| formula | system | theory | surface energy σ [J/m2] |
|---|---|---|---|
| rutile IrO2 (001) surface | t_film = 7.9 Å | PBEsol | 2.83 |